[rev-vdW-DF2] SiH3Cl (silyl chloride) [Cmc2_1, No. 36] (remark: doubtful: it includes the strain energy of another functional's geometry): heat of formation = -0.36 eV/atom
[MACE-MPA-0 (machine-learned potential)] Ag2B [P6_3/mmc, No. 194]: elastic constant C44 = 28.29 GPa, polycrystalline Poisson's ratio ν (Hill average) = 0.352, longitudinal wave velocity of the polycrystalline aggregate = 3.557 km s⁻¹, transverse sound velocity vt of the polycrystalline aggregate = 1.699 km s⁻¹, θD^el = 231.2 K
[PET-OMat-S (machine-learned potential)] PbHgSn2SeS3 [Cm, No. 8]: heat of formation = -0.35 eV/atom
[PBEsol] Bi4Ti3O12 (BIT) [I4/mmm, No. 139], at 5 GPa: optical transition energy (median) = 5.503 eV
[PET-OMat-S (machine-learned potential)] Pt2Ga2Sn [P-3m1, No. 164]: elastic constant C44 = 34.95 GPa, polycrystalline Poisson's ratio ν (Hill average) = 0.375, longitudinal wave velocity of the polycrystalline aggregate = 3.735 km s⁻¹, transverse sound velocity vt of the polycrystalline aggregate = 1.669 km s⁻¹, θD^el = 210.7 K
[LDA] Co2Pt2Ni3 [C2/m, No. 12], [010] axis strained by +2.4%, remaining dimensions unchanged: net magnetization = 0.88 μ_B/atom
[PBEsol] Sr2LuInTe4 [P2/m, No. 10], at 1 GPa: cell volume per atom = 32.3 Å3/atom
[rev-vdW-DF2] CaZnAsI [R-3m, No. 166]: hole effective mass mh* harmonically averaged over directions = 0.279 m0
[rigid-ion Morse (force field)] Mg2Sc2O5 [P6_3/mmc, No. 194], ε_[1-100] = -1.5%, uniaxial: energy difference ΔE with respect to the unstrained lattice = 0.856 meV/atom, uniaxial tensile stress (negative in compression) = -1.430 GPa
[PET-OMAD-S (machine-learned potential)] Hf5NbAl2C4 [P3m1, No. 156]: elastic constant C44 = 115.0 GPa, polycrystalline Poisson's ratio ν (Hill average) = 0.212, longitudinal wave velocity of the polycrystalline aggregate = 5.380 km s⁻¹, transverse sound velocity vt of the polycrystalline aggregate = 3.251 km s⁻¹, θD^el = 437.0 K
[PBEsol] Sc6NiPt3Cu6 [P-6, No. 174], at 6 GPa: calculated VBM–CBM gap = 0.00 eV
[PBEsol] Zn4SSe2Te [Pmm2, No. 25], at 2 GPa (remark: doubtful: the k-mesh, or the interpolation on it, may be too coarse): mean clamped-ion dielectric constant = 7.625